When Bi₂Pd₂Ba [I4/mmm, tetragonal] is calculated with r²SCAN+rVV10, the width of the photon-energy range with hyperbolic dispersion is 0.00 eV and the average interband contribution to Im(ε) in the 800–2500 nm range is 16.
We ran DFT-r2SCAN on CeNa₃Sb₂S₆ [C2/m, monoclinic] and found that its minimum Sb–S interatomic distance is 2.77 angstrom, its minimum Ce–S interatomic distance is 2.85 angstrom and its minimum Na–S interatomic distance is 2.87 angstrom.